Within ωB97X-D3(BJ), the transition state for the gas-phase abstraction reaction MoO2I2 + H → MoO2I + HI (doublet path) is found to have an imag. freq. (abs. value) of 44 cm⁻¹, a length of the additional Mo-H bond between the two reactants of 1.89 Å, a Mo–H Mayer BO (additional inter-reactant bond) of 0.37, a length of the additional I-H bond between the two reactants of 2.27 Å, an I–H Mayer BO (additional inter-reactant bond) of 0.14 and an overall charge on the first reactant's atoms by Hirshfeld (stockholder) partitioning of -0.03 e. Within ωB97X-D3(BJ), the transition state for the gas-phase ligand-exchange reaction TiI4 + TiCl4 → TiClI3 + TiCl3I (singlet path, step 1 of 2) is found to have an imag. freq. (abs. value) of 53 cm⁻¹ and an overall charge on the first reactant's atoms by Hirshfeld (stockholder) partitioning of 0.08 e. the transition state of the gas-phase protolysis Ni(tmeda)Cl2 + HI → Ni(tmeda)ClI + HCl (triplet path; tmeda: tetramethylethylenediamine) was studied in ωB97X-D3(BJ), where its imag. freq. (abs. value) equals 283 cm⁻¹, its overall charge on the first reactant's atoms by Hirshfeld (stockholder) partitioning equals 0.09 e and its spin density summed over the first reactant's atoms equals 1.93. the gas-phase silyl-transfer TS leading from the reactants GeH4 and Si2H6 to the products GeH3SiH3 and SiH4 (singlet path) was studied in ωB97X-D3(BJ), where its imag. freq. (abs. value) equals 695 cm⁻¹, its length of the additional Ge-Si bond between the two reactants equals 2.71 Å, its Ge–Si Mayer BO (additional inter-reactant bond) equals 0.39 and its overall charge on the first reactant's atoms by Hirshfeld (stockholder) partitioning equals 0.15 e. Within ωB97X-D3(BJ), the transition state of the gas-phase reaction Si(CH3)3(N(CH3)2) + cyclo[CH2SiH2CH2SiH2] → Si(CH3)3(CH2SiH2CH2SiH2N(CH3)2) (singlet path; second reactant: a molecular model of a carbosilane ring of two Si; surface modeled: a low-k organosilicate) is found to have an imag. freq. (abs. value) of 179 cm⁻¹ and an overall charge on the first reactant's atoms by Hirshfeld (stockholder) partitioning of 0.26 e. the gas-phase transition state leading from C6H5NH2 and cyclic OSiH2OSiH2OSiH2 to C6H5NHSiH2OSiH2OSiH2OH (singlet path; second reactant: a molecular model of a siloxane ring of three Si; surface modeled: silica) was studied in ωB97X-D3(BJ), where its imag. freq. (abs. value) equals 246 cm⁻¹ and its overall charge on the first reactant's atoms by Hirshfeld (stockholder) partitioning equals 0.33 e. Within ωB97X-D3(BJ), the transition state of the gas-phase reaction C6H5NH2 + Si(OCH3)(OSiH3)3 → Si(OH)(OSiH3)3 + C6H5NHCH3 (singlet path; second reactant: a molecular model of a methoxy group; surface modeled: silica) is found to have an imag. freq. (abs. value) of 701 cm⁻¹ and an overall charge on the first reactant's atoms by Hirshfeld (stockholder) partitioning of 0.21 e. the TS of the protolysis Rh(CH2CHCH2)3(g) + CH3CH(CH3)OH(g) → Rh(CH3CH(CH3)O)(CH2CHCH2)2(g) + CH3CHCH2(g) (singlet path) was studied in ωB97X-D3(BJ), where its imag. freq. (abs. value) equals 1359 cm⁻¹ and its overall charge on the first reactant's atoms by Hirshfeld (stockholder) partitioning equals 0.11 e. the transition state of the gas-phase reaction HfCpCl3 + SiH(NH2)3 → HfHCl3 + Si(NH2)3(cyclo[CHCHCHCHCH]) (singlet path; second reactant: a molecular model of a hydride on nitride; surface modeled: silicon nitride) was studied in ωB97X-D3(BJ) (remark: another of the model's groups binds in the highest saddle, which may lie too low), where its imag. freq. (abs. value) equals 124 cm⁻¹, its length of the additional Hf-Si bond between the two reactants equals 2.95 Å, its Hf–Si Mayer BO (additional inter-reactant bond) equals 0.27, its length of the additional Hf-N bond between the two reactants equals 2.27 Å, its Hf–N Mayer BO (additional inter-reactant bond) equals 0.54 and its overall charge on the first reactant's atoms by Hirshfeld (stockholder) partitioning equals -0.09 e. the MoO2Br2 + SiH4 → MoH(O)(SiH3O)Br2 addition transition state in the gas phase (singlet path) was studied in ωB97X-D3(BJ), where its imag. freq. (abs. value) equals 369 cm⁻¹, its length of the additional Mo-Si bond between the two reactants equals 2.82 Å, its Mo–Si Mayer BO (additional inter-reactant bond) equals 0.27 and its overall charge on the first reactant's atoms by Hirshfeld (stockholder) partitioning equals -0.07 e. the transition state of the gas-phase silylation GaF3 + SiH2Cl2 → Ga(SiHCl2)F2 + HF (singlet path) was studied in ωB97X-D3(BJ), where its imag. freq. (abs. value) equals 1242 cm⁻¹, its length of the additional Ga-H bond between the two reactants equals 1.80 Å, its Ga–H Mayer BO (additional inter-reactant bond) equals 0.17 and its overall charge on the first reactant's atoms by Hirshfeld (stockholder) partitioning equals -0.13 e. Within ωB97X-D3(BJ), the transition state of the gas-phase silylation Ni(acac)2 + Si2H6 → Ni(SiH3)(acac) + SiH3OC(CH3)(CHC(CH3)(O)) (triplet path; acac: acetylacetonate) is found to have an imag. freq. (abs. value) of 142 cm⁻¹, a length of the additional Ni-Si bond between the two reactants of 2.71 Å, a Ni–Si Mayer BO (additional inter-reactant bond) of 0.23, an overall charge on the first reactant's atoms by Hirshfeld (stockholder) partitioning of 0.17 e and a spin density summed over the first reactant's atoms of 1.86. Within ωB97X-D3(BJ), the transition state of the gas-phase protolysis Ir(EtCp)(cod) + HI → Ir(cod)I + EtCpH (singlet path; EtCpH: 1-ethylcyclopentadiene, cod: 1,5-cyclooctadiene) is found to have an imag. freq. (abs. value) of 161 cm⁻¹ and an overall charge on the first reactant's atoms by Hirshfeld (stockholder) partitioning of 0.57 e. the transition state of the gas-phase reaction HfCpCl3 + cyclo[NHSiH2NHSiH2] → Hf(cyclo[NSiH2NHSiH2])Cl3 + CpH (singlet path; second reactant: a molecular model of a silazane ring of two Si; surface modeled: silicon nitride) was studied in ωB97X-D3(BJ), where its imag. freq. (abs. value) equals 1254 cm⁻¹ and its overall charge on the first reactant's atoms by Hirshfeld (stockholder) partitioning equals -0.02 e. Within ωB97X-D3(BJ), the transition state of the gas-phase abstraction Ru(CH2CHCHCH2)(PhEt) + H → Ru(cyclo[C(CH2CH2)CHCHCHCHCH])(CH2CHCHCH2) + H2 (doublet path; PhEt: ethylbenzene) is found to have an imag. freq. (abs. value) of 1359 cm⁻¹, an overall charge on the first reactant's atoms by Hirshfeld (stockholder) partitioning of 0.03 e and a spin density summed over the first reactant's atoms of 0.61. Within ωB97X-D3(BJ), the TS of the protolysis TiI4(g) + (CH3)3CNH2(g) → Ti((CH3)3CNH)I3(g) + HI(g) (singlet path) is found to have an imag. freq. (abs. value) of 970 cm⁻¹ and an overall charge on the first reactant's atoms by Hirshfeld (stockholder) partitioning of -0.16 e.